{"compound": "WC (tungsten carbide)", "space_group": "No. 187", "system": "free-standing (0001) nanofilm (thickness 1.28 nm), 9 atomic layers, W-terminated on both sides, ordered O adlayer of 6.8 atoms/nm² on the top surface, T = 300 K, transport along [11-20]", "method": "r²SCAN", "remark": "not checked against measurements", "width-normalized ballistic conductance [G₀/nm]": 5.96, "Sharvin conductance per unit cross section GSh/A [×10¹⁵ S/m²]": 0.361, "ballistic G/A as a fraction of the bulk value": 1.37, "conductivity relative to bulk at the same constant relaxation time": 1.32, "G_bal/G_bal,clean along the same crystal direction": 0.916}
{"compound": "an adlayer of atomic H on Rh(100)", "system": "1.16 nm² cell", "method": "optB88-vdW//rev-vdW-DF2", "average formation energy per adsorbate with respect to H2 gas, 0.9 adsorbates/nm² [eV]": -0.48, "average formation energy per adsorbate with respect to H2 gas, 2.6 adsorbates/nm² [eV]": -0.48, "average formation energy per adsorbate with respect to H2 gas, 5.2 adsorbates/nm² [eV]": -0.48, "average formation energy per adsorbate with respect to H2 gas, 7.7 adsorbates/nm² [eV]": -0.46, "average formation energy per adsorbate with respect to H2 gas, 10.3 adsorbates/nm² [eV]": -0.44, "average formation energy per adsorbate with respect to H2 gas, 13.8 adsorbates/nm² [eV]": -0.45}
{"compound": "NbB2", "space_group": "P6/mmm", "system": "interstitial Ni", "method": "PBEsol on r2SCAN geometries", "remark": "not checked against measurements; it pushes an atom of B off its site", "solution energy of Ni relative to bulk Ni [eV]": 4.69}
{"compound": "freestanding ZrO2 membrane with (100) faces and 6 cation layers, derived from the polar oIII polymorph (Pca2_1)", "system": "c-axis polarization, clean 1×2 cell, 1 substitutional Nb on Zr and 1 substitutional N on O per 51 Å² cell, dopants in the second layer of cations", "method": "r2SCAN+rVV10", "remark": "not checked against measurements", "average bond-vector distortion on doping, cation layer 1 counted from the dopant side [Å]": 0.12, "average bond-vector distortion on doping, cation layer 2 counted from the dopant side [Å]": 0.14, "average bond-vector distortion on doping, cation layer 3 counted from the dopant side [Å]": 0.06, "average bond-vector distortion on doping, cation layer 4 counted from the dopant side [Å]": 0.02, "average bond-vector distortion on doping, cation layer 5 counted from the dopant side [Å]": 0.01, "average bond-vector distortion on doping, cation layer 6 counted from the dopant side [Å]": 0.01}
{"compound": "amorphous In-Ga oxide (In:Ga = 1:1)", "system": "In atom (bonded to 6 O; 3.50 Å from the defect) at interstitial H (charge -1; as H on metal; nearest metals Ga at 1.7 Å, In at 1.9 Å, Ga at 2.9 Å, Ga at 3.0 Å and In at 3.5 Å)", "method": "LAK on r2SCAN geometries", "remark": "such values missed their lab check, which had only other elements; a learned potential made the glass; usually not the lowest form at this charge", "nuclear quadrupole interaction constant C_Q(¹¹⁵In) [MHz]": -278}
{"compound": "4H-SiC", "space_group": "P63mc", "system": "Ta on C's site, 4H polytype, quasi-cubic (k) C site, charge +3, Ta relaxed off the site, like an interstitial beside a vacancy, no free-carrier scattering, averaged over directions", "method": "PBEsol (partly with r2SCAN force constants) + T-matrix and Boltzmann transport", "remark": "the same calculation in r2SCAN missed its lab check on dopants that give free carriers; the defect's scattering is probably a little low; from a small supercell, whose images affect the defect strongly", "kL (300 K, defect conc. 1e17 cm⁻³) [W/m·K]": 415, "phonon thermal conductivity at 300 K and a defect density of 1 × 10¹⁸ cm⁻³ [W/m·K]": 361, "lattice thermal conductivity at 300 K for a defect concentration of 1 × 10¹⁹ cm⁻³ [W/m·K]": 228, "phonon thermal conductivity at 300 K and a defect density of 1 × 10²⁰ cm⁻³ [W/m·K]": 87.3}
{"compound": "pristine Cu(111)", "system": "O atom (in OH; bonded to H, and to 3 Cu of the surface) of reacted HNO3 (split into NO2 (on Cu) and OH (on Cu)), surface concentration Γ = 1.14 nm⁻²", "method": "RPBE ΔSCF on r2SCAN+rVV10 geometries", "remark": "not checked against measurements; other products may be lower", "O 1s BE shift (adsorbate-free surface WF added, ref. O bound to H and N in HNO3 gas) [eV]": -5.32}
{"compound": "wurtzite GaN", "space_group": "P63mc", "system": "B on Ga's site next to Zn on Ga's site, charge 0, spin 1/2, about C1 symmetry, nucleus: N with 3 Ga at 1.93 to 1.94 Å, with the most spin", "method": "HSE06", "¹⁴N Fermi contact hyperfine constant [MHz]": 31.8, "¹⁴N anisotropic hyperfine constant b (A∥ = a + 2b) [MHz]": 37.8, "¹⁴N quadrupole coupling constant e²qQ/h [MHz]": 4.54, "asymmetry of the EFG tensor": 0.05, "spin density integrated over the atom's Voronoi cell [electrons]": 0.830, "atomic s spin population ρs (PAW sphere) [electrons]": 0.022}
{"compound": "carbon-doped oxide (SiCOH) with one CH3 for every three Si (amorphous Si30C10O55H30 model)", "system": "reaction Si-CH3 + HBr → Si-Br + CH4 of one molecule with one Si-CH3 bond, initial state with the molecule beside one typical 1.83 Å bond, which joins the target Si (neighbors: 3 O, 1 C) to the leaving C (neighbors: 3 H, 1 Si, angles to this bond 110°, 111° and 111°)", "method": "r2SCAN+rVV10", "remark": "the glass is a bond-switching model", "net atomic charge on the attacked Si (Bader) [e]": 3.15, "leaving C Bader charge [e]": -0.79, "q_Bader(Br of the molecule) [e]": -0.30, "AIM charge on the hydrogen atom being transferred [e]": 0.28}
{"compound": "bare Si(111), with adatoms and rest atoms (2×2)", "system": "surface Si atom (bonded to 3 Si, and to C of the adsorbate; 1.1 Å below the adsorbate-free surface's top heavy atom; one of 2 alike) beside reacted InMe3 (split into CH3In (on Si) and 2 × CH3 (on Si)), coverage 0.65 per nm²", "method": "r2SCAN+rVV10", "remark": "the real surface's full reconstruction is left out; other products may be lower", "d_min(Si–Si) [Å]": 2.37, "maximum bond distance r_max(Si–Si) [Å]": 2.40, "interatomic distance of the Si-C bond (substrate to adsorbate) [Å]": 1.89}
{"compound": "baddeleyite-type HfO2", "system": "B dopant on a Hf site, charge state +3, B relaxed off-center, resembling an interstitial–vacancy pair", "method": "r²SCAN", "minimum principal value of the onsite force-constant tensor Φii of the boron atom [eV/Å²]": 11.8, "on-site force constant of B along the intermediate principal axis [eV/Å²]": 34.8, "on-site spring constant k_max of boron in the direction of greatest stiffness [eV/Å²]": 47.4}
{"compound": "AlN (aluminum nitride)", "system": "N–Sc defect pair (N(i)–Sc(Al)), Q = +2, S = 1/2, point group ~Cs", "method": "DD-PBE0 on HSE06 geometries", "integrated spin density summed over all Al sites [electrons]": 0.07, "integrated spin density summed over all N sites [electrons]": 0.91, "integrated spin density summed over all Sc sites [electrons]": 0.02}
{"compound": "SnS-structured monolayer SiTe", "system": "uniform polarization reversal at fixed lattice", "method": "GGA-PBEsol", "remark": "not checked against measurements; the gap closes away from the polar form, so it's sensitive to the k-mesh", "switching barrier Eb [meV per 4-atom cell]": 16.05}
{"compound": "reaction Ni(Me-amd)2(g) + H2(g) → Ni(s) + 4 HCN(g) + 4 CH4(g)", "system": "Me-amd: N,N'-dimethylacetamidinate", "method": "r2SCAN+rVV10//rev-vdW-DF2", "remark": "this method missed its lab check, putting depositions too far uphill", "reaction energy (electronic) [eV]": 2.65, "ΔrG at 200 °C, pi = 1 bar for every gas [eV]": -2.04, "ΔrG at 300 °C, pi = 1 bar for every gas [eV]": -2.93, "ΔrG at 400 °C, pi = 1 bar for every gas [eV]": -3.81}
{"compound": "α-cristobalite SiO2(101) with 4.9 single silanols per nm²", "system": "reaction Zr-O-H* + TiCl4 → Zr-O-TiCl3* + HCl (next cycle's ligand exchange; following O-H* + ZrCl4 → O-ZrCl3* + HCl and then O-ZrCl3* + H2O → O-ZrCl2(OH)* + HCl and then O-ZrCl2(OH)* + H2O → O-ZrCl(OH)2* + HCl and then O-ZrCl(OH)2* + H2O → O-Zr(OH)3* + HCl; the grafted Zr is bonded to one O and one OH of the surface), 1.63 nm² cell", "method": "rev-vdW-DF2//r2SCAN+rVV10", "remark": "r2SCAN+rVV10 missed its lab check on barriers; other bonds change too", "activation energy Ea measured from the adsorbed state [eV]": 1.11, "transition-state energy relative to the separated reactants [eV]": -0.23, "transition-state energy relative to the adsorbed products [eV]": 0.18, "effective activation barrier E_eff (maximum height of any state above any preceding state, desorption included) [eV]": 1.18}
{"compound": "F interstitial in an amorphous In-Ga mixed oxide (In:Ga = 2:1 by moles of metal)", "system": "mean of the values at the individual sites", "method": "HISS", "remark": "a learned potential made the glass; not checked against measurements; a lower hop is often missed; one hop doesn't show how mobile it is", "lowest single-hop migration barrier of F, charge -1 [eV]": 1.01}
{"compound": "monoclinic O2Zr", "system": "Ir dopant on a Zr site, charge -2, spin 1/2, about C1 symmetry, nucleus: Zr with 7 O at 2.05 to 2.22 Å, 3.58 Å from the atom with the most spin", "method": "HSE06", "remark": "hardly checked against measurements for such a metal; this charge is never the stable one; the isotropic part is numerically unsure by about 3 MHz; the isotropic part lacks core polarization", "isotropic ⁹¹Zr HFCC [MHz]": -4.87}
{"compound": "adsorbed SiH on Si-terminated Mo3Si(110) carrying 8.9 pre-adsorbed C per nm²", "system": "slab area 1.35 × 10⁻¹⁴ cm² per cell", "method": "optB88-vdW//rev-vdW-DF2", "remark": "the same calculation in rev-vdW-DF2 missed its lab check on clean surfaces; the surface itself rearranges; the layer rearranges into a higher form than its reference, and a lower one may exist; an adsorbed state may be short-lived; may include a further rebuilding of the surface", "weakening of adsorption relative to the clean surface (positive if weaker) [eV]": 0.64}
{"compound": "low-density amorphous InGaZnO4 (5.24 g/cm³)", "system": "interstitial H (charge -1; with two electrons trapped on metals)", "method": "r²SCAN", "remark": "not checked against measurements; a learned potential made the glass; without the cell's charged background, about 0.2 eV higher per unit of positive charge; with the core hole its sign may differ; some sites may ionize in a larger cell; some sites aren't minima in HSE06; most sites include a lasting rearrangement of the glass; most sites are probably less stable than at charge +1", "O 1s core-level shift ΔEB in the initial-state approximation, averaged over O within 4 Å of the defect excluding hydroxyl groups and referenced to those atoms without the defect (mean value for 34 sites) [eV]": -0.09, "initial-state chemical shift of the O 1s binding energy (average for O up to 4 Å from the defect, OH groups excluded, relative to their own defect-free values, lower end of the range over 34 sites) [eV]": -0.30, "initial-state O 1s binding energy shift (averaged over non-hydroxyl O within 4 Å of the defect, relative to the same atoms in the defect-free structure, maximum of 34 sites) [eV]": 0.07}
{"compound": "O vacancy decorated with NH near the interface of amorphous HfO2 on amorphous InGa3Zn2O8", "system": "0.7 Å deep in a-InGa3Zn2O8, measured from interface 1", "method": "TASK", "remark": "one site in one model; the passivant doesn't stay bonded at the defect; the defect moves or rebonds away from this site; includes a wider rearrangement of the stack; the same calculation in HSE06 missed its lab check", "(+6/+5) charge transition level above the VBM of amorphous InGa3Zn2O8 [eV]": 1.30}
{"compound": "indium gallium oxide (amorphous, 1 In per 5 Ga)", "system": "In atom (bonded to 6 O; 3.63 Å from the defect) at interstitial H (charge -1; as H on metal; nearest metals Ga at 1.6 Å, Ga at 2.3 Å, Ga at 2.4 Å, Ga at 2.8 Å and Ga at 3.0 Å)", "method": "r²SCAN", "remark": "such values missed their lab check, which had only other elements; a learned potential made the glass; usually not the lowest form at this charge; the sign means little, as η is near 1", "nuclear quadrupole interaction constant C_Q(¹¹⁵In) [MHz]": 158, "asymmetry ηQ of the quadrupole coupling tensor": 0.94}
{"compound": "aqueous conversion of [Ti(SO4)(H2O)5]⁺ (octahedral, doublet, ligand bound by 1 sulfuryl O) to [Ti(HSO4)(OH)(H2O)4]⁺ (octahedral, doublet, ligand bound by 1 sulfuryl O, protonated at sulfuryl O)", "system": "balanced by liquid water; ligand, in any protonation state: sulfate", "method": "PBE0-D3(BJ)/SMD//B3LYP-D4 with no outer waters", "remark": "not checked against measurements", "standard free energy change ΔG° at 25 °C [kJ mol⁻¹]": 15.1}
{"compound": "amorphous GeSe network", "system": "reaction Ge-Se + NH3 → Ge-NH2 + H-Se of one molecule with one Ge-Se bond, one typical 2.4 Å bond, attacked Ge coordination: 2 Se + 2 Ge, leaving Se coordination: 2 Ge, angle at leaving Se: 94°", "method": "r2SCAN+rVV10", "remark": "this method missed its lab check on reaction energies; a learned potential made the glass; other bonds change too", "G(products) − G(reactants) at 25 °C with each gas at 1 bar [eV]": 1.66, "G(products) − G(reactants) at 400 °C with each gas at 1 bar [eV]": 2.24, "G(products) − G(reactants) at 900 °C with each gas at 1 bar [eV]": 2.96}
{"compound": "MoC (molybdenum carbide)", "space_group": "No. 187", "system": "migration of the Fe interstitial", "method": "r²SCAN", "Bader charge on Fe in the most stable configuration [e]": -0.02, "local magnetic moment on Fe in the most stable configuration [Bohr magnetons]": 0, "ΔV_rel (ground state) [Å³]": 14.1, "minimum Fe-C distance in the ground state [Å]": 1.75, "minimum Fe-Mo distance in the ground state [Å]": 2.27}
{"compound": "GaAlSb2 (gallium aluminum antimonide)", "space_group": "No. 115", "system": "Ru dopant on an Al site, chemically ordered alloy", "method": "r2SCAN+rVV10 with HSE06 band edges", "remark": "spin-orbit coupling matters here, and is left out; less sure for a partly filled d or f shell", "(1+/0) charge transition level above the VBM [eV]": 0.57, "(1+/0) charge transition level below the CBM [eV]": 0.52, "(0/1-) charge transition level above the VBM [eV]": 0.88, "(0/1-) charge transition level below the CBM [eV]": 0.21}
{"compound": "amorphous In-Ga-Zn-O (In:Ga:Zn = 1:3:2)", "system": "Ga atom (bonded to 4 O; 2.99 Å from the defect) at interstitial H (charge -1; as a hydroxyl; nearest metals Ga at 2.4 Å, Zn at 2.5 Å, In at 2.6 Å, Zn at 2.8 Å and Zn at 2.8 Å)", "method": "LAK on r2SCAN geometries", "remark": "such values missed their lab check; a learned potential made the glass; metals trap two of the electrons, and in HSE06 such forms are almost never as stable as charge +1", "NQCC C_Q for Ga-71 [MHz]": 18.4}
{"compound": "gas-phase oxidative addition of PH3 to RhCl(CO)2 to form RhH(PH2)Cl(CO)2", "method": "ωB97X-D3(BJ)", "Hirshfeld charge q_Rh in reactant 1 [e]": 0.27, "R_P–H (reacting bond in reactant 2) [Å]": 1.42, "Mayer bond order (MBO) of the reactive P–H bond in the second reactant": 0.98, "q(P) (Hirshfeld, second reactant) [e]": 0.02}
{"compound": "NbN (niobium nitride)", "space_group": "No. 187", "system": "vacancy-mediated Zr diffusion, replacing niobium, with a niobium-site vacancy as its partner", "method": "r²SCAN", "Bader charge on Zr in the most stable configuration [e]": 1.92, "local magnetic moment on Zr in the most stable configuration [Bohr magnetons]": 0, "ΔV_rel (ground state) [Å³]": -2.2, "minimum Zr-N distance in the ground state [Å]": 2.22, "minimum Zr-Nb distance in the ground state [Å]": 2.88}
{"compound": "manganese incorporated on aluminum sites at the Σ9 symmetric tilt GB (plane (221), rotation axis [1-10]) in CsCl-type NiAl", "system": "solute coverage 1.35 atoms/nm²", "method": "r²SCAN", "remark": "not checked against measurements; a lower structure may exist", "energy of segregation from the same kind of site in bulk NiAl to the most stable site (negative if bound) [eV]": -0.16}
{"compound": "HfC (hafnium carbide)", "space_group": "No. 225", "system": "vacancy-mediated Mn diffusion, replacing hafnium, with a hafnium-site vacancy as its partner", "method": "PBEsol on r2SCAN geometries", "remark": "not checked against measurements", "binding energy of the solute–vacancy pair (positive values mean binding) [eV]": 1.14}
{"compound": "reaction Ni(acac)2* → Ni(acac)* + acac* on Ni/Si-terminated NiSi(111) precovered with 2.6 H per nm²", "system": "1.54 nm² cell, acac: acetylacetonate", "method": "harmonic transition-state theory on r2SCAN+rVV10//rev-vdW-DF2", "remark": "the same calculation in rev-vdW-DF2 missed its lab check on clean surfaces' barriers; the layer rearranges into a higher form than its reference, and a lower one may exist; the path may rise further; only an estimate, as no saddle converged; may be too fast, as any rise to the separated fragments isn't counted; DFT didn't follow the whole path", "log10 of the forward rate coefficient in s⁻¹ at 200 °C": 8.8, "log10 of the forward rate coefficient in s⁻¹ at 300 °C": 9.3, "log10 of the forward rate coefficient in s⁻¹ at 400 °C": 9.6, "decadic logarithm of the reactive sticking coefficient at 300 °C in the absence of blocking by the layer": 0.0}
{"compound": "amorphous In-Ga-Zn-O (In:Ga:Zn = 2:1:3)", "system": "Zn atom (bonded to 4 O; 3.07 Å from the defect) at an O vacancy holding one H (charge -1; as H on metal; the missing O was bonded to 2 In, 1 Ga and 1 Zn; nearest metals In at 2.0 Å, In at 2.2 Å, Zn at 2.5 Å, Ga at 3.0 Å and Zn at 3.1 Å)", "method": "r²SCAN", "remark": "such values missed their lab check; a learned potential made the glass; metals trap two of the electrons, and in HSE06 such forms are almost never as stable as charge +1", "zinc-67 quadrupolar coupling C_Q [MHz]": -16.6, "asymmetry ηQ of the quadrupole coupling tensor": 0.61}